Calculated properties

Within an optimally tuned hybrid (PBE-based), Ag2CdSiSe3S [Cm] is found to have a tuned amount of Fock exchange in the short range of 32.5 % and a Wannier function spread (tuning orbital) of 2.40 Å².
Within an optimally tuned hybrid (PBE-based), BeSnP2 [I-42d] is found to have a tuned amount of Fock exchange in the short range of 21.6 % and a Wannier function spread (tuning orbital) of 7.69 Å².
Within an optimally tuned hybrid (PBE-based), Li2SnSiS4 [I-42m] is found to have a tuned amount of Fock exchange in the short range of 29.0 % and a Wannier function spread (tuning orbital) of 2.46 Å².
Bi4Si3O12 [I-43d] was studied in an optimally tuned hybrid (PBE-based), where its tuned amount of Fock exchange in the short range equals 27.5 % and its Wannier function spread (tuning orbital) equals 0.98 Å².
Within an optimally tuned hybrid (PBE-based), Mg2HgZnSe4 [I-42m] is found to have a tuned amount of Fock exchange in the short range of 37.7 % and a Wannier function spread (tuning orbital) of 2.39 Å².
sulvanite Cu3NbSe4 [P-43m] was studied in an optimally tuned hybrid (PBE-based), where its tuned amount of Fock exchange in the short range equals 25.7 % and its Wannier function spread (tuning orbital) equals 2.59 Å².
Within an optimally tuned hybrid (PBE-based), Rb2Zn3O4 [C2/c] is found to have a tuned amount of Fock exchange in the short range of 25.5 % and a Wannier function spread (tuning orbital) of 1.55 Å².
Ba3Lu4O9 [R3] was studied in an optimally tuned hybrid (PBE-based), where its tuned amount of Fock exchange in the short range equals 25.8 % and its Wannier function spread (tuning orbital) equals 1.66 Å².